[HSE06] trigonal HgZn₅Se₃Te₃ in P3m1, same cell size and shape as Cd₅HgSe₃Te₃: theoretical E_gap = 0.68 eV
[r²SCAN+rVV10] NiPt3O8 in P-3m1, +2.25% biaxial strain in the (0001) plane, other dimensions held: theoretical E_gap = 0.76 eV
[HSE06] tetragonal Pb₅S₂SeTe₂ in I4mm (remark: doubtful: the cells may differ in a second way, such as a distortion that only some of them made, so their differences needn't come from the stated change): theoretical E_gap = 0.97 eV
[PBEsol] monoclinic SnCd₂Se₃S in Cm, under uniaxial strain of +3.6% in the [001] direction, other dimensions fixed: theoretical E_gap = 1.04 eV
[sX-LDA] orthorhombic AlGaPAs in Pmm2, (001) plane strained biaxially by -3%: theoretical E_gap = 1.25 eV
[HSE12s] rhombohedral Ni₃Co₃Ru₂Ta₂Ti₂ in R3m: theoretical E_gap = 0.00 eV
[DD-PBE0] trigonal MgSr₂H₆ in P3̄m1: theoretical E_gap = 4.11 eV
[HSE06] Sr2W3O8 in C2/m, -3.6% biaxial strain in the (010) plane (remark: doubtful): theoretical E_gap = 0.30 eV